{"formula": "P-for-Ti substitution at the (113) twin interface in TiSi2 with the C54 structure", "case": "substituting for Ti 0.5 Å from the boundary plane, one solute atom per 0.72 nm², with a the shortest axis and c the longest", "xc": "DFT (r2SCAN)", "remark": "not checked against measurements; the solute relaxes over 1 Å off that site", "segregation energy relative to a substitutional site in bulk TiSi2 (negative = favorable segregation) [eV]": -1.89}